{"compound": "Mg2TiSiO6", "space_group": "Cm, #8", "method": "MACE-MPA-0 (machine-learned potential)", "polycrystalline shear modulus in the Voigt-Reuss-Hill approximation [GPa]": 56.03, "Young's modulus E in the Hill approximation [GPa]": 149.7, "maximum phonon frequency at Γ (simulation cell) [cm⁻¹]": 870.6, "mixing energy relative to MgSiO3 and MgTiO3 in the C2/m structure [meV/atom]": 23.36}
{"compound": "Cd4S2TeSe", "space_group": "Pm, #6", "method": "GGA-PBEsol", "polycrystalline shear modulus in the Voigt-Reuss-Hill approximation [GPa]": 15.93, "Young's modulus E in the Hill approximation [GPa]": 43.43, "maximum phonon frequency at Γ (simulation cell) [cm⁻¹]": 273.1, "mixing energy relative to Cd2SSe and Cd2STe in the Pmn21 structure [meV/atom]": 4.013, "Poisson's ratio νH in the Hill approximation": 0.363, "longitudinal sound speed in the polycrystalline material [km s⁻¹]": 3.711}
{"compound": "Sc5InN6", "space_group": "P-3m1, #164", "method": "GGA-PBEsol", "polycrystalline shear modulus in the Voigt-Reuss-Hill approximation [GPa]": 143.3, "Young's modulus E in the Hill approximation [GPa]": 349.5, "C11 [GPa]": 419.6, "C12 [GPa]": 108.4}
{"compound": "Mg3ZnGe4O12", "space_group": "C2, #5", "method": "rigid-ion Morse (force field)", "polycrystalline shear modulus in the Voigt-Reuss-Hill approximation [GPa]": 42.74, "Young's modulus E in the Hill approximation [GPa]": 104.1, "maximum phonon frequency at Γ (simulation cell) [cm⁻¹]": 919.2, "Poisson's ratio νH in the Hill approximation": 0.217, "longitudinal sound speed in the polycrystalline material [km s⁻¹]": 5.126, "transverse wave speed cT in a polycrystalline solid [km s⁻¹]": 3.080}
{"compound": "Nb2MnSi6", "space_group": "C222, #21", "method": "MACE-MPA-0 (machine-learned potential)", "polycrystalline shear modulus in the Voigt-Reuss-Hill approximation [GPa]": 129.4, "Young's modulus E in the Hill approximation [GPa]": 314.9}
{"compound": "Sb4Se3Te3", "space_group": "C2/m", "method": "GGA-PBE", "polycrystalline shear modulus in the Voigt-Reuss-Hill approximation [GPa]": 11.34, "Young's modulus E in the Hill approximation [GPa]": 27.49, "Poisson's ratio νH in the Hill approximation": 0.212, "longitudinal sound speed in the polycrystalline material [km s⁻¹]": 2.327, "transverse wave speed cT in a polycrystalline solid [km s⁻¹]": 1.406, "Debye temperature ΘD from the average sound velocity [K]": 145.7}
{"compound": "ZnAl4HfN6", "space_group": "Cm", "method": "GGA-PBEsol", "polycrystalline shear modulus in the Voigt-Reuss-Hill approximation [GPa]": 86.97, "Young's modulus E in the Hill approximation [GPa]": 225.5}
{"compound": "TiMoN2", "space_group": "P-3m1, #164", "method": "PET-OMAD-S (machine-learned potential)", "polycrystalline shear modulus in the Voigt-Reuss-Hill approximation [GPa]": 188.0, "Young's modulus E in the Hill approximation [GPa]": 467.7, "C11 [GPa]": 498.4, "C12 [GPa]": 161.3, "C13 [GPa]": 202.3, "C33 [GPa]": 644.1}
{"compound": "tetragonal TlInTe2", "space_group": "I4/mcm", "method": "GGA-PBE", "polycrystalline shear modulus in the Voigt-Reuss-Hill approximation [GPa]": 10.84, "Young's modulus E in the Hill approximation [GPa]": 27.50, "C11 [GPa]": 29.19, "C12 [GPa]": 13.97, "C13 [GPa]": 11.00, "C33 [GPa]": 51.10}
{"compound": "InGaSb2", "space_group": "I-42d", "method": "PBE+D3(BJ)", "remark": "doubtful", "polycrystalline shear modulus in the Voigt-Reuss-Hill approximation [GPa]": 21.34, "Young's modulus E in the Hill approximation [GPa]": 55.46, "C11 [GPa]": 66.45, "C12 [GPa]": 35.96, "C13 [GPa]": 36.17, "C33 [GPa]": 64.93}
{"compound": "AgCuAl", "space_group": "P3m1, #156", "method": "PET-MAD-S 1.6 (machine-learned potential)", "polycrystalline shear modulus in the Voigt-Reuss-Hill approximation [GPa]": 34.64, "Young's modulus E in the Hill approximation [GPa]": 93.33, "C11 [GPa]": 151.3, "C12 [GPa]": 80.70, "C13 [GPa]": 63.92, "C33 [GPa]": 198.7}
{"compound": "Mn2AlAs", "space_group": "P2_1, #4", "method": "SevenNet-0 (machine-learned potential)", "polycrystalline shear modulus in the Voigt-Reuss-Hill approximation [GPa]": 39.89, "Young's modulus E in the Hill approximation [GPa]": 106.4, "Poisson's ratio νH in the Hill approximation": 0.334}
{"compound": "HfZrGe2O8", "space_group": "I-4m2, #119", "method": "MACE-MPA-0 (machine-learned potential)", "polycrystalline shear modulus in the Voigt-Reuss-Hill approximation [GPa]": 76.74, "Young's modulus E in the Hill approximation [GPa]": 203.4, "C11 [GPa]": 329.7, "C12 [GPa]": 75.81, "C13 [GPa]": 137.7, "C33 [GPa]": 415.1}
{"compound": "VW2SiGe5", "space_group": "Cm, #8", "method": "MACE-MPA-0 (machine-learned potential)", "polycrystalline shear modulus in the Voigt-Reuss-Hill approximation [GPa]": 128.3, "Young's modulus E in the Hill approximation [GPa]": 304.0, "maximum phonon frequency at Γ (simulation cell) [cm⁻¹]": 298.9, "mixing energy relative to VW2Si6 and VW2Ge6 in the C2/m structure [meV/atom]": 10.90, "Poisson's ratio νH in the Hill approximation": 0.184, "longitudinal sound speed in the polycrystalline material [km s⁻¹]": 5.745}
{"compound": "In3AlAsP2Sb", "space_group": "Ima2, #46", "method": "PET-MAD-S 1.6 (machine-learned potential)", "polycrystalline shear modulus in the Voigt-Reuss-Hill approximation [GPa]": 27.46, "Young's modulus E in the Hill approximation [GPa]": 71.23, "maximum phonon frequency at Γ (simulation cell) [cm⁻¹]": 389.3, "mixing energy relative to In3AlP3Sb and In3AlAs3Sb in the Amm2 structure [meV/atom]": 0.895, "Poisson's ratio νH in the Hill approximation": 0.297, "Vickers hardness HV from an empirical formula [GPa]": 4.146}
{"compound": "In5AlAs6", "space_group": "Pmm2", "method": "PET-OMat-S (machine-learned potential)", "polycrystalline shear modulus in the Voigt-Reuss-Hill approximation [GPa]": 27.46, "Young's modulus E in the Hill approximation [GPa]": 69.77, "maximum phonon frequency at Γ (simulation cell) [cm⁻¹]": 323.5, "Poisson's ratio νH in the Hill approximation": 0.270, "Vickers hardness HV from an empirical formula [GPa]": 4.147, "longitudinal sound speed in the polycrystalline material [km s⁻¹]": 4.137}
{"compound": "ZrMoN2", "space_group": "P-6m2, #187", "method": "PET-MAD-S 1.6 (machine-learned potential)", "polycrystalline shear modulus in the Voigt-Reuss-Hill approximation [GPa]": 148.9, "Young's modulus E in the Hill approximation [GPa]": 363.7, "C11 [GPa]": 419.2, "C12 [GPa]": 146.9, "C13 [GPa]": 88.17, "C33 [GPa]": 472.6}
{"compound": "Sc3In3Ga2BAl3N12", "space_group": "P3, #143", "method": "PET-OMat-S (machine-learned potential)", "polycrystalline shear modulus in the Voigt-Reuss-Hill approximation [GPa]": 70.39, "Young's modulus E in the Hill approximation [GPa]": 183.1, "maximum phonon frequency at Γ (simulation cell) [cm⁻¹]": 740.0, "mixing energy relative to Sc3Ga5BAl3N12 and Sc3In5BAl3N12 in the P31m structure [meV/atom]": 9.485, "Poisson's ratio νH in the Hill approximation": 0.301, "longitudinal sound speed in the polycrystalline material [km s⁻¹]": 7.140}
{"compound": "Fe2PtPd", "space_group": "I4/mmm", "method": "EAM (force field)", "polycrystalline shear modulus in the Voigt-Reuss-Hill approximation [GPa]": 55.78, "Young's modulus E in the Hill approximation [GPa]": 152.8, "C11 [GPa]": 256.6, "C12 [GPa]": 172.2, "C13 [GPa]": 179.1, "C33 [GPa]": 201.4}
{"compound": "Ti3Co3Si2Ge", "space_group": "P-6, #174", "method": "MACE-MPA-0 (machine-learned potential)", "polycrystalline shear modulus in the Voigt-Reuss-Hill approximation [GPa]": 75.17, "Young's modulus E in the Hill approximation [GPa]": 198.8, "maximum phonon frequency at Γ (simulation cell) [cm⁻¹]": 409.5, "mixing energy relative to TiCoGe and TiCoSi in the P-62m structure [meV/atom]": 0.140, "Poisson's ratio νH in the Hill approximation": 0.322, "longitudinal sound speed in the polycrystalline material [km s⁻¹]": 6.765}
{"compound": "Ti2Br3Cl5", "space_group": "P1, #1", "method": "PET-MAD-S 1.6+D3(BJ) (machine-learned potential)", "polycrystalline shear modulus in the Voigt-Reuss-Hill approximation [GPa]": 7.61, "Young's modulus E in the Hill approximation [GPa]": 19.19, "maximum phonon frequency at Γ (simulation cell) [cm⁻¹]": 435.6, "mixing energy relative to TiCl4 and TiBr4 in the P2/c structure [meV/atom]": -1.961, "Poisson's ratio νH in the Hill approximation": 0.261}
{"compound": "TaFe3", "space_group": "Fm-3m, #225", "method": "PET-OMat-S (machine-learned potential)", "polycrystalline shear modulus in the Voigt-Reuss-Hill approximation [GPa]": 69.67, "Young's modulus E in the Hill approximation [GPa]": 184.7, "maximum phonon frequency at Γ (simulation cell) [cm⁻¹]": 234.8, "ΔE_mix vs. Im-3m Ta and Im-3m Fe [meV/atom]": -101.7, "Poisson's ratio νH in the Hill approximation": 0.326, "longitudinal sound speed in the polycrystalline material [km s⁻¹]": 4.904}
{"compound": "TaNb2Si6", "space_group": "C222", "method": "PET-OMat-S (machine-learned potential)", "polycrystalline shear modulus in the Voigt-Reuss-Hill approximation [GPa]": 126.2, "Young's modulus E in the Hill approximation [GPa]": 305.3, "maximum phonon frequency at Γ (simulation cell) [cm⁻¹]": 391.4, "mixing energy relative to TaSi2 and NbSi2 in the P6222 structure [meV/atom]": -2.439}
{"compound": "Hg2ZnSTe2", "space_group": "Imm2, #44", "method": "GGA-PBEsol", "remark": "doubtful", "polycrystalline shear modulus in the Voigt-Reuss-Hill approximation [GPa]": 15.94, "Young's modulus E in the Hill approximation [GPa]": 43.21, "Poisson's ratio νH in the Hill approximation": 0.356, "longitudinal sound speed in the polycrystalline material [km s⁻¹]": 3.146, "transverse wave speed cT in a polycrystalline solid [km s⁻¹]": 1.489, "Debye temperature ΘD from the average sound velocity [K]": 162.3}